Computed values

## Pt5NiMn4 (space group Pmmm)
r2SCAN meta-GGA results
volume: 14.4 Å³ per atom

## TiZr2HfN4 (space group P2/m)
r2SCAN meta-GGA results
formation energy: -1.90 eV per atom

## Al3Ir2RhHf3 (space group P-62m)
r2SCAN meta-GGA results
interband ε2 (3 eV): 14
interband ε2 (5 eV): 12

## AlZnPt2Y (space group I-4m2)
r2SCAN meta-GGA results
states at the Fermi level per eV per atom of its element (Y 4d): 0.64
states at the Fermi level per eV per atom of its element (Pt 5d): 0.20
states at the Fermi level per eV per atom of its element (Zn 3d): 0.011
states at the Fermi level per eV per atom of its element (Al 3p): 0.42

## GdRbFr2F6 (space group Fm-3m)
r2SCAN meta-GGA results
electrons per atom (filled shells, Rb 4p): 6.0
band centre from the valence band top (filled shells, Rb 4p): -7.18 eV
electrons per atom (filled shells, Gd 5d): 1.0
band centre from the valence band top (filled shells, Gd 5d): -2.06 eV
electrons per atom (filled shells, Gd 4f): 7.1
band centre from the valence band top (filled shells, Gd 4f): -0.63 eV

## Ti5InSe2S6 (space group C2/m)
r2SCAN meta-GGA results
field gradient Vzz (In): 4.50 ×10²¹ V/m²
field gradient's asymmetry (In): 0.25
quadrupole coupling size (In): 84.1 MHz
highest NQR line (In): 13.9 MHz
field gradient Vzz (Se): 1.39 ×10²¹ V/m²
field gradient's asymmetry (Se): 0.88

## Ru5Ti4Y (space group P4/mmm)
r2SCAN meta-GGA results
mean interband ε2 from 800 to 2500 nm: 24

## ZnRh3Mg2Y3 (space group Amm2)
r2SCAN meta-GGA results
resistivity times mean free path along worst axis: 22.4 ×10⁻¹⁶ Ω m²